CuGaSiSe4 (space group I-4) / r2SCAN meta-GGA / average total dielectric constant (electronic + ionic): 9.7 / average polar optical phonon (POP) energy: 32 meV / average phonon energy: 22 meV